Computed values

Calculations on ordered Sn0.5Ge0.5Se2 in C2, No. 5 (-2% strain applied along the [100] axis) with PBEsol yield a lowest optical-branch frequency at the BZ center (negative for an imaginary mode) of 38.83 cm-1.
With PET-OMat-S (machine-learned potential), we obtain for CoCuAl2 in Cmme, No. 67 a lowest optical-branch frequency at the BZ center (negative for an imaginary mode) of 108.3 cm-1.
With r²SCAN, we obtain for Ta2NiPdAl2 in C2/m, No. 12 a lowest optical-branch frequency at the BZ center (negative for an imaginary mode) of 87.36 cm-1.
With PBEsol, we obtain for BaSnS3 in R-3c a lowest optical-branch frequency at the BZ center (negative for an imaginary mode) of -36.28 cm-1.